| crystal | space group | case | theory | remark | result |
|---|---|---|---|---|---|
| Co4Ag3 | R-3m | +1.5% uniaxial strain along [11-20], other dimensions held | EAM (force field) | - | E(ε) − E(0) 2.153 meV per atom; uniaxial stress (tension positive) 3.264 GPa |
| monoclinic Al4GaP3As2 | Cm | - | DFT (PBEsol) | - | directionally averaged hole effective mass (harmonic mean) 0.357 m0 |
| cubic potassium hexabromotellurate(IV) | - | uniaxially strained by -1% along [001] | r2SCAN meta-GGA | doubtful | directionally averaged hole effective mass (harmonic mean) 1.469 m0 |
| monoclinic AuPTe | Cm | uniaxially strained by -1.2% along [010] | DFT (PBEsol) | - | lattice parameter a 7.313 Å; lattice parameter b 3.847 Å; lattice constant c 4.629 Å; theoretical density 9.067 g cm⁻³; mean nearest-neighbour (NN) spacing 2.480 Å; shortest Au–X distance (X in the first shell) 2.444 Å |